Simulation summary

Compound & System & Method & IP [eV] \\
\hline
beta-YPS & (1 1 0)-oriented surface, t$_{film}$ = 16.1 Å & HSE06@PBE & 7.67 \\